| crystal | space group | case | functional | computed E_gap [eV] |
|---|---|---|---|---|
| GeSiN2O | Cc | +0.5% biaxial strain in the (100) plane | DFT-LDA | 3.69 |